Computed values

## Hg$_{8}$S$_{6}$TeSe (space group #6)
MS1 results
remark: doubtful: it includes the strain energy of another functional's geometry
enthalpy of mixing ΔH$_{mix}$ from the Pmn21 end members Hg$_{4}$S$_{3}$Se and Hg$_{4}$S$_{3}$Te: 1.273 meV/atom